Computed values

CuGaI2Br2 (C2/m) was studied in PBE+D3(BJ) (remark: doubtful: the cell and its end members may not have kept one structure), where its energy of mixing from CuGaBr4 and CuGaI4 in the C2/m structure equals 2.767 meV/atom.